Simulation summary

| Compound | Space group | System | Method | Remark | net magnetic moment μ [μB per atom] |
|---|---|---|---|---|---|
| K2FeO4 | Cmcm | - | PBE0 | - | 0.29 |
| CaCrO2 | P4/mmm | - | r2SCAN meta-GGA | not the ground state | 0.87 |
| FeGa$_4$Al | I4/mcm, no. 140 | under uniaxial strain of +3% in the [110] direction | r2SCAN meta-GGA | - | 0.25 |
| LaY$_2$Co$_4$Ga$_2$ | C2/m, no. 12 | under uniaxial strain of +2.25% in the [001] direction | DFT (PBEsol) | - | 0.08 |
| Co$_3$Al$_2$Si | P4/mmm, no. 123 | AFM, alternating (110) planes | PBEsol+SOC | - | 0.00 |
| Rh$_4$NiCu | P3m1, no. 156 | under uniaxial strain of -2.4% in the [0001] direction | PBEsol+SOC | - | 0.23 |
| BaSrCaFeS6 | P42/mmc | - | DFT (PBEsol) | - | 0.31 |
| NiF$_3$ | R$\bar{3}$, no. 148 | - | r2SCAN meta-GGA | - | 0.25 |
| NiLi$_2$CuO$_4$ | P2/m, no. 10 | - | DFT (PBEsol) | - | 0.26 |
| VSe$_2$ | R3m, no. 160 | at p = 0.5 GPa | HSE06+D3(BJ) | - | 0.33 |
| IrNi$_7$ | Fm$\bar{3}$m, no. 225 | - | DFT-LDA | - | 0.40 |
| FeCoPt | P6$_3$/mmc, no. 194 | at p = 6 GPa | r2SCAN meta-GGA | - | 1.71 |
| Pd$_5$Ni | P$\bar{6}$2m, no. 189 | - | HSE06 hybrid DFT | - | 0.50 |
| Ba2FePbO6 | Fm-3m | at 3 GPa | r2SCAN meta-GGA | not the ground state | 0.40 |
| MnGe2 | I4/mmm | - | DFT-LDA | - | 0.32 |
| BaMnOsO$_6$ | P312, no. 149 | under biaxial strain of -4.5% in the (0001) plane | PBEsol+U | - | 0.56 |
| Sc2MnIr3 | P-3m1 | - | rVV10+SOC | - | 0.71 |
| Ru$_6$Cd$_5$P | Immm, no. 71 | at p = 20 GPa | DFT (PBEsol) | - | 0.00 |
| CaFeAs2O6 | R3 | - | PBEsol+SOC | - | 0.40 |
| Rh2CoBi | I4/mmm | spins up-up-down | HSE06 hybrid DFT | - | 0.18 |
| V$_2$Co$_3$Pd | C2, no. 5 | - | SOGGA11 | - | 0.31 |
| Rb$_2$FeO$_4$ | Cmcm, no. 63 | in the ferromagnetic phase | MS2 | - | 0.29 |
| quadruple perovskite SrCu$_3$Sn$_4$O$_{12}$ | - | - | r2SCAN meta-GGA | - | 0.15 |
| CeFeSi | P4/nmm, no. 129 | +2.25% (001) biaxial strain, out-of-plane dimension fixed | DFT (PBEsol) | - | 0.08 |